{"compound": "BaI2", "space_group": "P-3m1", "method": "MACE-MPA-0+D3(BJ) (machine-learned potential)", "energy relative to the Pnma phase [meV per atom]": 98.77}
{"compound": "ZrO2", "space_group": "C2/m", "method": "GGA-PBE", "energy relative to the Pnma phase [meV per atom]": -73.11}
{"compound": "cubic cesium lead bromide", "method": "PBE+D3", "remark": "doubtful: it includes the strain energy of another functional's geometry", "energy relative to the Pnma phase [meV per atom]": 12.46}
{"compound": "platinum silicide", "space_group": "P6_3mc", "method": "SevenNet-l3i5 (machine-learned potential)", "remark": "doubtful: it relaxed to a cell whose proportions differ from the given one's by over 8%", "energy relative to the Pnma phase [meV per atom]": 259.0}
{"compound": "HAlO2", "space_group": "Pmmn", "method": "MACE-MPA-0+D3(BJ) (machine-learned potential)", "energy relative to the Pnma phase [meV per atom]": 56.50}
{"compound": "cubic BaCl2", "space_group": "Fm-3m", "method": "TPSS", "remark": "doubtful: it includes the strain energy of another functional's geometry", "energy relative to the Pnma phase [meV per atom]": -28.65}
{"compound": "hexagonal calcium hydride", "method": "PET-MAD-S 1.6 (machine-learned potential)", "energy relative to the Pnma phase [meV per atom]": 58.42}
{"compound": "HgO", "space_group": "F-43m", "method": "r²SCAN", "remark": "doubtful: it includes the strain energy of another functional's geometry", "energy relative to the Pnma phase [meV per atom]": 198.0}
{"compound": "B2 nickel monosilicide", "method": "GGA-PBEsol", "remark": "doubtful: it includes the strain energy of another functional's geometry", "energy relative to the Pnma phase [meV per atom]": 212.2}
{"compound": "tin selenide", "space_group": "F-43m", "method": "RPBE", "remark": "doubtful: it includes the strain energy of another functional's geometry", "energy relative to the Pnma phase [meV per atom]": 162.4}
{"compound": "SrZrO3", "space_group": "Cmcm", "method": "SevenNet-l3i5 (machine-learned potential)", "energy relative to the Pnma phase [meV per atom]": 8.07}
{"compound": "Mg2SiO4", "space_group": "P-3m1", "method": "GGA-PBEsol", "energy relative to the Pnma phase [meV per atom]": 60.56}
{"compound": "SnS", "space_group": "F-43m", "method": "LDA", "energy relative to the Pnma phase [meV per atom]": 405.1}
{"compound": "calcium cobalt oxide CaCo2O4", "space_group": "Cmcm", "method": "PET-OMat-S (machine-learned potential)", "energy relative to the Pnma phase [meV per atom]": 64.14}
{"compound": "germanium selenide", "space_group": "F-43m", "method": "r²SCAN", "remark": "doubtful: it includes the strain energy of another functional's geometry", "energy relative to the Pnma phase [meV per atom]": 330.1}
{"compound": "beta-molybdenum digermanide", "space_group": "I4/mmm", "method": "SevenNet-l3i5 (machine-learned potential)", "energy relative to the Pnma phase [meV per atom]": 7.13}